{"formula": "PFO adsorbed on the Ru(0001) surface", "xc": "rev-vdW-DF2", "shortest O–Ru bond length between adsorbate and surface [Å]": 2.14, "shortest P–Ru bond length between adsorbate and surface [Å]": 2.30, "O–P bond distance in the adsorbate [Å]": 1.56, "P–F bond distance in the adsorbate [Å]": 1.59}